Task: estimate the r2SCAN+rVV10 result for a free-standing slab model of the (101) surface of polar orthorhombic Pmn2_1 HfO2 containing 6 cation layers (planes indexed in a 3.4 Å × 5.1 Å × 3.8 Å cell, F⁻ adsorbates (positive face) and O-site F (negative face), each at a coverage of 1 per 26 Å² cell) (remark: not checked against measurements; it may have no barrier to the lower form; only metastable).
Answer: (d_1,2 − d_bulk)/d_bulk for cation planes numbered from the +P face -5.0 %, (d_2,3 − d_bulk)/d_bulk for cation planes numbered from the +P face -0.6 %, (d_3,4 − d_bulk)/d_bulk for cation planes numbered from the +P face -0.1 %, (d_4,5 − d_bulk)/d_bulk for cation planes numbered from the +P face 0.4 % and (d_5,6 − d_bulk)/d_bulk for cation planes numbered from the +P face -1.1 %

Q: What does CCSD(T)//ωB97X-D3(BJ) give for the gas-phase dissociative electron attachment e⁻ + SnHEt → SnEt + H⁻ (remark: not checked against measurements)?
A: The 0 K thermochemical limit for the reaction is 1.89 eV.

Task: estimate the HSE06 on r2SCAN+rVV10 geometries result for monoclinic (P21/c) ZrO2 with Sn on 18.8% of the cation sites (stress-free, one quasi-random Zr26Sn6O64 cell) (remark: not checked against measurements).
Answer: energy of the highest filled state with respect to the polar Pca2_1 phase's, with the anions as the alignment reference 0.05 eV and CBM relative to the polar Pca21 phase's CBM, anion-aligned -0.09 eV

Task: estimate the transition-state theory on RPBE//r2SCAN+rVV10 result for the reaction C2H2(g) → C2H2* (addition to dangling bonds; one C atom bonds to each site) at neighbouring atoms of two dimers in one row (bare Ge and bare Ge) on 2×1-reconstructed clean Si(001) (slab model with a 2.36 nm² lateral cell) (remark: r2SCAN+rVV10 missed its lab check on barriers; a state with two lone dangling bonds may have a lower, spin-polarized form).
Answer: log rate (base 10, s⁻¹ per free site) with the gas at 1 Torr as the initial state, at 400 °C 1.1, log rate (base 10, s⁻¹ per free site) with the gas at 1 Torr as the initial state, at 600 °C 1.5, log rate (base 10, s⁻¹ per free site) with the gas at 1 Torr as the initial state, at 800 °C 1.7 and log rate (base 10, s⁻¹ per free site) with the gas at 1 Torr as the initial state, at 1000 °C 1.9

Q: What does r2SCAN + Boltzmann transport with a constant relaxation time give for Sr3Hg2 in P4/mbm (r2SCAN structure) (remark: this method missed its lab check on Hall coefficients for a constant mean free path; a lower, magnetic state may exist; the mean Hall coefficient's sign depends on the scattering that is assumed)?
A: The low-field Hall coefficient R_0 for H ∥ a at T = 295 K is 0.394 ×10⁻¹⁰ m³/C, the weak-field ordinary Hall constant at 295 K for a c-axis field (positive if hole-like) is 1.45 ×10⁻¹⁰ m³/C and the direction-averaged ordinary low-field Hall coefficient R_H at 295 K (negative for electrons) is 0.746 ×10⁻¹⁰ m³/C.

Task: estimate the HSE06 ΔSCF on r2SCAN+rVV10 geometries result for an N atom (in C11H25HfN3; bonded to H, 2 C and Hf; donating an H bond to O; N-C 1.47 to 1.48 Å, N-Hf 2.31 Å) of reacted HfCp(NMe2)3 (turned into C11H25HfN3 (with H2 from the slab, on O)) on α-quartz SiO2(0001) with 9.7 geminal silanols per nm² (coverage 0.70 per nm²) (remark: its lab check passed, but had no case like this; other products may be lower).
Answer: N 1s binding energy (referenced to the vacuum level of the adsorbate-free surface, calibrated to one measured line) 405.45 eV

Task: estimate the LDA result for layered hexagonal GaN doped with 33.3 cat% Sc, held flat (Ga32Sc16N48 SQS supercell, one configuration, coherent with wurtzite (0001) at -1% biaxial strain) (remark: not checked against measurements).
Answer: energy relative to the wurtzite film 372.2 meV per formula unit

Q: What does r2SCAN+rVV10 give for polar orthorhombic (Pca21) Hf0.5Zr0.5O2 with Ge on 6.25% of the cation sites ((111) film at +2% biaxial strain, one quasi-random Hf15Zr15Ge2O64 cell, single domain, axis 1 the long one and 3 along the polarization as counted from fluorite) (remark: not checked against measurements)?
A: The e31 piezoelectric coefficient is -3.59 C m⁻², the e32 piezoelectric coefficient is -2.26 C m⁻², the e15 piezoelectric coefficient is -0.63 C m⁻² and the e24 piezoelectric coefficient is 0.75 C m⁻².

Q: What does r2SCAN+rVV10 give for adsorbed SiH3(NiPr2) on the distorted bare c-TaN(100) surface (adsorbed without dissociation, 0.65/nm²) (remark: the thin slab distorts; the surface is metastable, as it has a lower form; at best metastable, as a reacted form is lower in r2SCAN+rVV10)?
A: The shortest interfacial H-Ta bond, adsorbate H to substrate Ta is 1.99 Å, the shortest interfacial Si-N bond, adsorbate Si to substrate N is 1.75 Å, the largest change in silicon-hydrogen bond length on adsorption is 0.166 Å, the largest change in carbon-nitrogen bond length on adsorption is 0.023 Å and the largest change in silicon-nitrogen bond length on adsorption is 0.022 Å.

Q: What does r2SCAN-D4//ωB97X-D3(BJ) give for gaseous AlF3(OMe2) (name: (dimethyl ether)trifluoroaluminium) (remark: not checked against measurements; the ion is at best metastable; a dipole-bound anion wouldn't show in this basis)?
A: The AEA (anion consists of loosely bound fragments) is -0.20 eV.

Q: What does transition-state theory on optB88-vdW//r2SCAN+rVV10 give for the reaction Ru(EtCp)2 → C14H17Ru* + H* (by C-H scission; Ru(EtCp)2 = bis(ethylcyclopentadienyl)ruthenium) at a full inhibitor layer of 2,2,6,6-tetramethyl-3,5-heptanedione (enol) (bound by Hthd → C11H19O2* + ½ H2; 1.3 per nm²) on bare Cu(111) (1.48 nm² cell, gas at 10 Pa) (remark: not checked against measurements; the inhibitors move aside, over an unknown barrier; with estimated vibrations)?
A: The Arrhenius activation energy of the surface reaction starting from the adsorbed state at 250 °C is 1.54 eV, the log10(k/s⁻¹) from the adsorbed state at 250 °C is -0.9, the log10 k_r (reverse reaction, k_r in s⁻¹) at 250 °C is 6.4 and the decadic logarithm of the reaction probability per incident molecule at 250 °C is -10.3.

Q: What does PBEsol give for GaNiHf in #189 (r2SCAN-optimized geometry)?
A: The resistivity–mean free path product for transport along a, constant-λ approximation is 256 ×10⁻¹⁶ Ω m², the (ρ₀λ)_c, constant mean free path is 8.92 ×10⁻¹⁶ Ω m² and the ρ_0λ from the directionally averaged conductivity in the constant-mean-free-path approximation is 25.0 ×10⁻¹⁶ Ω m².

Q: What does PBEsol give for wurtzite GaN with Y on 8.33% of the cation sites ((0001) film at -2% biaxial strain, one quasi-random Ga44Y4N48 cell, single domain) (remark: not checked against measurements)?
A: The e33 piezoelectric coefficient is 0.74 C m⁻², the e31 piezoelectric coefficient is -0.65 C m⁻², the e15 piezoelectric coefficient is -0.43 C m⁻² and the piezoelectric modulus e31,f of a laterally clamped film is -0.89 C m⁻².

Q: What does optB88-vdW//rev-vdW-DF2 give for CHNH2(ads) on TiSi2(021) (C49 structure, Si termination, a < c < b) (remark: the same calculation in rev-vdW-DF2 missed its lab check)?
A: The E_f [CH4(g)/NH3(g)/H2(g) reference] is 0.90 eV.

Task: estimate the a collision-limit estimate on r2SCAN-D4//PBE0-D3(BJ) result for the gas-phase reaction InMe2(OH) → InMe(OH) + Me (remark: not checked against measurements).
Answer: common logarithm of an upper bound on the high-pressure-limit rate constant in s⁻¹ at 200 °C -7.4, common logarithm of an upper bound on the high-pressure-limit rate constant in s⁻¹ at 300 °C -2.9 and common logarithm of an upper bound on the high-pressure-limit rate constant in s⁻¹ at 400 °C 0.2

Q: What does HSE06 on r2SCAN geometries give for an O atom (bonded to 2 In and 1 Ga; 2.94 Å from the defect) at interstitial H (charge +1; as a hydroxyl; nearest metals In at 2.5 Å, Ga at 2.5 Å, In at 2.6 Å, Ga at 3.0 Å and Ga at 3.0 Å) in a-In–Ga–Zn–O with cation ratio In:Ga:Zn = 1:2:1 (remark: such values missed their lab check; a learned potential made the glass; includes a lasting rearrangement of the glass)?
A: The ¹⁷O quadrupole coupling C_Q (eQV_zz/h) is 4.79 MHz.

Q: What does HSE06 give for As substituting for In near the interface of Al2O3 with In-terminated InAs(001) (6.8 Å into the InAs from interface 1, the upper cation-terminated (001) face of InAs against Al2O3, at a site bonded to 4 As) (remark: one site in one model; one charge is only metastable; this method missed its lab check)?
A: The optical (vertical) defect level for charge +1 → 0, referenced to the valence band edge of InAs is 0.68 eV, the Franck-Condon relaxation energy in charge state 0 after the vertical transition from +1 is 0.16 eV, the optical (vertical) defect level for charge 0 → +1, referenced to the valence band edge of InAs is 0.36 eV, the Franck-Condon relaxation energy in charge state +1 after the vertical transition from 0 is 0.17 eV and the 1D configuration coordinate offset ΔQ, charge states +1/0 is 2.8 amu^½ Å.

Task: estimate the optB88-vdW//rev-vdW-DF2 result for MoO2F adsorbed on the Mo(110) surface (remark: the same calculation in rev-vdW-DF2 missed its lab check on binding energies).
Answer: adsorption free energy in the harmonic approximation at 200 °C and 10 Pa -3.87 eV, adsorption free energy in the harmonic approximation at 300 °C and 10 Pa -3.59 eV and adsorption free energy in the harmonic approximation at 400 °C and 10 Pa -3.30 eV

Task: estimate the r2SCAN result for a Zn atom (bonded to 5 O at 1.96 to 2.22 Å) in a-In–Ga–Zn–O with cation ratio In:Ga:Zn = 1:1:4 (non-defective cell, melt-quench realization 3) (remark: such values missed their lab check; a learned potential made the glass).
Answer: QCC C_Q for Zn-67 16.6 MHz and asymmetry parameter of the nuclear quadrupole interaction 0.89

Task: estimate the BEEF-vdW on rescaled rev-vdW-DF2 geometries result for F/TaSi2(10-12) (Si-terminated surface) (1.0 × 10¹⁴ F atoms/cm², lowest-energy position) (remark: the same calculation in rev-vdW-DF2 missed its lab check on pure metals).
Answer: adsorption energy (F taken from gaseous HF minus ½ H2, negative if exothermic) -1.20 eV

Task: estimate the LAK + Boltzmann transport with a constant relaxation time result for Pt5Ba in #191 (r2SCAN-optimized geometry) (remark: the same calculation in r2SCAN missed its lab check on Hall coefficients for a constant mean free path; the mean Hall coefficient's sign depends on the scattering that is assumed; may not be converged).
Answer: low-field Hall coefficient R_0 for H ∥ a at T = 295 K 1.37 ×10⁻¹⁰ m³/C, weak-field ordinary Hall constant at 295 K for a c-axis field (positive if hole-like) 3.58 ×10⁻¹⁰ m³/C and direction-averaged ordinary low-field Hall coefficient R_H at 295 K (negative for electrons) 2.11 ×10⁻¹⁰ m³/C

Q: What does r2SCAN give for a C substitutional on Pt in platinum dialuminide (PtAl2) in #225 (remark: not checked against measurements)?
A: The relative formation energy of C (most stable site = 0) under extreme Pt-rich conditions, at which a native defect forms at no energy cost is 0.00 eV, the relative formation energy of C (most stable site = 0) under extreme Al-rich conditions, at which a native defect forms at no energy cost is 0.00 eV and the relative formation energy of C (most stable site = 0) at chemical potentials midway between the two limits is 0.00 eV.

Q: What does rev-vdW-DF2 give for the reaction Al(CH3)2Cl* → Al(CH3)2* + Cl* on Al/Ir-terminated IrAl(110) (remark: this method puts whole depositions too far uphill)?
A: The reaction energy at infinite separation of the adsorbed species is 0.28 eV.

Q: What does HSE06 (partly with r2SCAN force constants) + T-matrix and Boltzmann transport give for interstitial Fe in bixbyite In2O3 in Ia-3 (charge +2, 4 unpaired electrons, no free-carrier scattering, 1e20 defects/cm³) (remark: the same calculation in r2SCAN missed its lab check on dopants that give free carriers; the defect's scattering is probably a little low; leaves out scattering by the defect's spin or reorientation; rough, as an atom is too loosely held to be harmonic; rough, as it relaxed to another structure than r2SCAN's; that move may be an artifact of one k-point)?
A: The average phonon-defect scattering rate at 0.5 THz is 0.33 ns⁻¹, the average phonon-defect scattering rate at 1 THz is 10 ns⁻¹, the average phonon-defect scattering rate at 1.5 THz is 110 ns⁻¹, the average phonon-defect scattering rate at 2 THz is 170 ns⁻¹, the average phonon-defect scattering rate at 3 THz is 130 ns⁻¹ and the average phonon-defect scattering rate at 4 THz is 120 ns⁻¹.